Computed values

Ba2 Ge3 Si1 (space group Imm2) was studied in DFT (LDA), where its N(E) within ~0.4 eV of EF equals 0.496 states/eV per atom.
Within DFT-HSE06, a Na_{Ag} center in Ag2 Ge1 S4 Sr1 (space group I222) (1/8 substitution) is found to have a substitutional energy of -1.66 eV.
K1 Nb1 O3 (space group P4mm) was studied in r2SCAN+SOC, where its calculated largest Eg near the Fermi energy equals 2.000 eV and its calculated energy gap between occupied and unoccupied states equals 2.000 eV.
Within DFT-HSE06, K1 Na1 O2 Tl2 (space group Cm) is found to have a length of lattice vector a of 12.93 angstrom, a lattice constant b of 3.573 angstrom, a unit-cell parameter c of 6.091 angstrom, a crystal density of 6.179 g/cm³, a mean nearest-neighbour (NN) spacing of 2.398 angstrom and an angle between the a and c axes of the conventional cell of 106.1 degrees.
N1 Zr4 (space group Cmce) was studied in MS-B86bl (remark: doubtful: it includes the strain energy of another functional's geometry), where its E_form equals -0.73 eV per atom.
Co2 Fe1 In1 (space group Immm) was studied in DFT-PBEsol, where its longitudinal sound speed in the polycrystalline material equals 5.445 km s⁻¹, its polycrystalline transverse sound velocity equals 2.724 km s⁻¹ and its Debye temperature from elastic wave velocities equals 389.6 K.
Within MS-B86bl, Al1 Cr1 Fe2 (space group P4/mmm) (remark: doubtful: the cells may be in different spin or electronic states, so their differences needn't come from the stated change) is found to have a N(E) within ~0.4 eV of EF of 0.722 states/eV per atom, a degree of spin polarisation around EF of 61.06 % and a max. atomic spin moment ms of 1.102 μB.
Co1 Pt2 (space group P-62m) was studied in DFT-HSE06 (remark: doubtful: the run may have ended in a false, metastable or unconverged electronic or spin state), where its N(E) within ~0.2 eV of EF equals 0.333 states/eV per atom, its degree of spin polarisation around EF equals -42.15 % and its max. atomic spin moment ms equals 2.482 μB.
A neutral Te-on-Cd antisite (site 5 of 7) in Cd7STe6 (space group R3m) (42-atom cell, from the pure elements) was studied in DFT-HSE06, where its formation enthalpy equals 2.59 eV.
Ca3PtZn8 (space group R-3m) was studied in DFT-PBEsol, where its N(E) within ~0.4 eV of EF equals 0.421 states/eV per atom.
Within DFT-PBEsol, Pt7Ni2 (space group P-31m) is found to have an average volume per atom of 14.2 Å^3/atom.
Within DFT (LDA), the (010) surface of Sc3 Se1 Te1 (space group P2_1/m) (7.8 Å thick layer) is found to have a work function Φ of 3.13 eV.